DFT results

According to r²SCAN, a TlPd<sub>5</sub>As(101) slab in P4/mmm, No. 123 has a surface energy of 1.26 J m⁻². According to HSE06, Ag2Zn(CO3)2 in R-3 has a computed minimum vertical gap between the valence and conduction bands of 3.58 eV. At the r²SCAN level, a dilute Cu solute in Ti3B4 in Immm shows a Cu solution enthalpy of 1.95 eV, a solution energy of Cu at the solubility limit of 2.07 eV, a change in crystal volume on incorporating a single copper impurity of 9.0 Å3 and a heat of solution at saturation minus that from the element of 0.12 eV. According to r²SCAN, a hexagonal close-packed Zr(11-20) slab has a surface energy of 1.76 J m⁻². Measurements on Zr (α (hcp), P63/mmc) find a mean surface energy of 1.9 J/m².